DFT results

Formula; Space group; System; Method; Result
BaZn3; Pmmn; -; r2SCAN meta-GGA; "elastic constant C11 95.3 GPa; elastic constant C12 23.0 GPa; elastic constant C13 20.3 GPa; elastic constant C22 50.4 GPa; elastic constant C23 34.5 GPa; elastic constant C33 69.4 GPa"
monoclinic Y₄PtInGe₄; C2/m; -; r2SCAN meta-GGA; "number of electrons in occupied 4d states per Y atom 2.1; normalized first moment of the occupied Y 4d projected density of states about EF -2.54 eV; number of electrons in occupied 5d states per Pt atom 8.9; normalized first moment of the occupied Pt 5d projected density of states about EF -4.02 eV; number of electrons in occupied 5s states per In atom 1.1; normalized first moment of the occupied In 5s projected density of states about EF -6.05 eV"
orthorhombic Hf₂Rh₃Ir₃; Pmmm; 193Ir Mössbauer spectroscopy; r2SCAN meta-GGA; average Mössbauer isomer shift (IS) referenced to iridium metal 0.81 mm/s
monoclinic Nb₂CoIrSn₂; Pm; -; r2SCAN meta-GGA; "elastic constant C44 84.0 GPa; elastic constant C55 84.0 GPa; elastic constant C66 76.5 GPa; elastic constant C15 5.8 GPa; elastic constant C25 -3.0 GPa; elastic constant C35 0.9 GPa"
triclinic C₂₁H₁₆OS; P1̄; -; r2SCAN+rVV10; "mh* (6° from a) 2.3 m_0; hole effective mass at 18° from the b axis 11 m_0"
monoclinic La₂RhPdAu; P2₁/m; -; r2SCAN meta-GGA; "lightness (L*) 75; color coordinate a* -2; b* coordinate in CIELAB colour space 2; CIELAB chroma 3"
orthorhombic Y₅Ge₂Bi₂; Cmce; -; r2SCAN+rVV10; "absorption cross section per unit volume of a small sphere in water from 400 to 700 nm 14 μm²/μm³; absorption cross section per unit volume of a small sphere in water from 700 to 1350 nm 5.4 μm²/μm³"
monoclinic ordered Sr₀.₅Ca₀.₅CeAs₂; P2/m; -; r2SCAN+rVV10; occupied As 4p band center relative to the valence band maximum -1.23 eV